FeCu (Cmme) was studied in r²SCAN, where its EFG tensor eigenvalue V_zz for Fe equals 2.79 ×10²¹ V/m², its (V_xx − V_yy)/V_zz at the Fe site equals 0.19, its EFG tensor eigenvalue V_zz for Cu equals 0.64 ×10²¹ V/m², its (V_xx − V_yy)/V_zz at the Cu site equals 0.68, its magnitude of the Cu quadrupole coupling constant equals 3.41 MHz and its frequency of the uppermost Cu NQR line equals 1.83 MHz.

Pt₂GdSi₂ (P4/nmm) was studied in r²SCAN, where its Drude plasma frequency equals 4.15 eV, its rms band velocity at the Fermi level equals 5.10 ×10⁵ m/s, its resistivity–mean free path product (ρλ) equals 15.5 ×10⁻¹⁶ Ω m², its smallest principal plasma frequency equals 3.28 eV, its ħω_p (max) equals 4.51 eV and its resistivity × MFP along the best axis equals 13.4 ×10⁻¹⁶ Ω m².